| Formula | Symmetry | System | Theory | Remark | Energy of substitution [eV] |
|---|---|---|---|---|---|
| Li2AgInCl6 | R3 | Hg substituting for In, 1 in 4 | HSE06 hybrid DFT | - | 3.68 |
| LaZnIn | P31m | Cd substituting for Zn (next to 3 In and 6 La), 1 in 9 | r²SCAN+D3(BJ)-ATM | - | 0.12 |
| tetragonal CaNiN | P42/mmc, #131 | substitutional boron impurity at the nitrogen site, on 1 of 8 sublattice sites | PET-MAD-S 1.6 (machine-learned potential) | - | 2.82 |
| cubic antiperovskite Ca3GeO | Pm-3m, #221 | substitutional chlorine impurity at the germanium site, on 1 of 8 sublattice sites | r2SCAN meta-GGA | doubtful: the k-mesh, or the interpolation on it, may be too coarse | 1.12 |
| hexagonal Sc4SnBiN2 | P-6m2, #187 | substitutional phosphorus impurity at the nitrogen site, on 1 of 8 sublattice sites | HSE06 hybrid DFT | - | 1.23 |
| monoclinic Pb4SnS4Se | C2, #5 | substitutional aluminum impurity at the tin site, on 1 of 5 sublattice sites | r²SCAN+rVV10 | doubtful: the cells may differ in a second way, such as a distortion that only some of them made, so their differences needn't come from the stated change | -0.61 |
| monoclinic Pb3SSe2 | C2/c, #15 | substitutional tellurium impurity at the sulfur site, on 1 of 6 sublattice sites | revTPSS | doubtful: it includes the strain energy of another functional's geometry | 0.50 |
| tetragonal LiCa2NTe | P4/mmm, #123 | substitutional lead impurity at the lithium site, on 1 of 6 sublattice sites | MS1 | doubtful: it includes the strain energy of another functional's geometry | 2.59 |